Calculated properties

At the LDA level, ordered Cd₀.₅Hg₀.₅Se₀.₅Te₀.₅ (R3m, no. 160) (+3% (0001) biaxial strain) shows a computed band gap of 0.00 eV.
At the optB88-vdW level, AgCd₂AlSe₄ (I4̄2m, no. 121) shows a computed band gap of 0.70 eV.
At the HSE12+SOC level, Ti₂Hf₂CN₃ (Imm2, no. 44) (in the Ti₂Nb₂CN₃ lattice) shows a computed band gap of 0.00 eV.
According to LAK, L12 Ag₃In (+1% strain applied along the [111] axis) has a computed band gap of 0.00 eV.